Calculated properties

Within LDA, Ti₂Se₃ (#166) is found to have a ΔHf of -1.13 eV atom⁻¹.